Calculated properties

HSE06 gives a complex of Be at the Al position and Ti at the Al position in wurtzite aluminum nitride (+1 charge state, S = 1/2, symmetry close to Cs) a total aluminum spin population of 0.01 electrons, a total beryllium spin population of 0.01 electrons, a total nitrogen spin population of 0.98 electrons and a total titanium spin population of 0.00 electrons.
ωB97M-V/SMD//B3LYP-D4 with 12 explicit outer waters and a learned potential's vibrations predicts that the aqueous conversion of [Ce(C2H3O2)2(OH)(H2O)3] (square antiprismatic, doublet, ligand bound by 4 carboxyl O) to [Ce(C2H3O2)2(OH)(H2O)3] (pentagonal bipyramidal, doublet, ligand bound by 3 carboxyl O) (ligand, in any protonation state: acetate) (remark: not checked against measurements; unsure by about 10 kJ/mol) has a Gibbs energy change under standard-state conditions at 25 °C of 2.0 kJ/mol.
HISS + transition-state theory with r²SCAN prefactors gives H interstitial in amorphous In-Zn-O (In:Zn = 1:1) (average over sites) (remark: a learned potential made the glass; not checked against measurements; in r2SCAN it would probably ionise first at some sites; a larger cell would probably lower r2SCAN's barrier at some sites; leaves out hops that are too fast for the theory, which lowers the mean) a log10 of the hop rate (s⁻¹) for the lowest-barrier H jump between metal atoms, charge state -1, 100 °C of 1.3.
DD-r²SCAN gives a complex of Zr at the Si position and Zr at the Si position in α-quartz silica (space group P3$_2$21) (net magnetization 1 μB (q = +1), 0 μB (q = 0)) (remark: it has rearranged away from the named sites; the pair isn't bound at some charges; such values missed their lab check) a vertical emission energy for radiative electron capture at charge state +1 of 5.63 eV, a vertical photoionisation energy for electron release from charge state 0 of 10.29 eV, an E$_{em}$ for hole capture at q = 0 (vertical, if radiative) of 0.29 eV and a vertical photoionization energy for hole emission from charge state +1 of 4.95 eV.
HSE06 gives a complex of Sc at the Ga position and a Ga vacancy defect in alpha-gallium nitride (charge -2, spin 1/2, about C1 symmetry, nucleus: N with 4 Ga at 1.95 to 1.96 Å, 2.97 Å from the atom with the most spin, the higher in isotropic coupling's size of 2 such) a ¹⁴N Fermi contact hyperfine constant of 4.88 MHz, a dipolar hyperfine coupling T of ¹⁴N (A∥ = A$_{iso}$ + 2T) of 2.01 MHz, a ¹⁴N nuclear quadrupole coupling constant of 0.06 MHz, a local spin population from Voronoi analysis of 0.035 electrons, an atomic s spin population ρ$_s$ (PAW sphere) of 0.002 electrons and a p-orbital spin population in the atom's PAW sphere of 0.025 electrons.
HSE06 predicts that La on Al's site in InAl3As4 (space group P-43m) (an ordered alloy) has a d$_{min}$(La–As), q = 0 of 2.85 Å and a magnitude of the La displacement from its lattice site for defect charge 0 of 0.08 Å.
harmonic transition-state theory on rev-vdW-DF2 predicts that the elementary step CH$_3$CH$_2$OH(ad) → CH$_3$CH$_2$O(ad) + H(ad) on acac-modified Rh(111) (ligand density 1.9 nm⁻²) (1.57 nm² cell, acac: acetylacetonate) (remark: this method missed its lab check on clean surfaces' barriers; the barrier may be too high, as the path starts above the reactants' lowest state; any barrier to entering the layer is left out) has a decadic logarithm of the reactive sticking coefficient at 300 °C in the absence of blocking by the layer of -3.4.
HISS predicts that O interstitial near the m-ZrO$_2$(001)/a-SiO$_2$ interface (on the a-SiO$_2$ side, 4.1 Å from interface 1, bonds to Si: 2 at charge 0, 2 at charge -2) (remark: one site in one model; includes a wider rearrangement of the stack; the defect moves or rebonds away from this site; not converged with the cell's size; its depth differs with its charge; the same calculation in HSE06 missed its lab check) has a (0/-2) charge transition level above the VBM of monoclinic ZrO$_2$ of 3.40 eV.
ωB97X-D3(BJ) predicts that the gas-phase ligand exchange PtCl2(CO)2 + Al(C2H5)3 → Pt(C2H5)Cl(CO)2 + Al(C2H5)2Cl has an entropy of reaction at 298 K and 1 bar of 6.7 J/(mol K) and a zero-point vibrational energy contribution to the heat of reaction of 4.8 kJ/mol.
r2SCAN gives an O atom (bonded to 2 Ga and 1 Zn; 3.89 Å from the defect) at interstitial H (charge -1; as a hydroxyl; nearest metals Ga at 2.5 Å, Ga at 2.7 Å, Ga at 3.1 Å, Ga at 3.3 Å and Ga at 3.3 Å) in non-crystalline Ga-Zn oxide of metal composition Ga:Zn = 2:1 (remark: such values missed their lab check; a learned potential made the glass; metals trap two of the electrons; includes a lasting rearrangement of the glass) a ¹⁷O quadrupole coupling constant (C_Q) of 5.14 MHz and a quadrupole asymmetry parameter η of 0.65.
DD-PBE0 on HSE06 geometries gives La on Zr's site next to Y on Zr's site in monoclinic ZrO2 (space group P21/c) (charge -1, spin 1/2, about C1 symmetry, nucleus: La with 7 O at 2.26 to 2.45 Å, part of the defect, 2.31 Å from the atom with the most spin) (remark: this charge is never the stable one; the isotropic part lacks core polarization) a ¹³⁹La isotropic hyperfine coupling constant of 158 MHz and an anisotropic HF constant b of ¹³⁹La (defined by A∥ = a + 2b) of 50.7 MHz.
RPBE//r²SCAN+rVV10 gives the reaction Cl(g) → Cl(surface) on initially unpassivated, dimerized germanium (100) in the buckled p(2×2) structure, after adsorbing 9.4 chlorine atoms per nm² (1.28 nm² surface cell) (remark: r2SCAN+rVV10 missed its lab check on metals; a rebuilt layer, which a real surface needn't reach) a mean energy change of the reaction on going from zero to this coverage of -2.68 eV.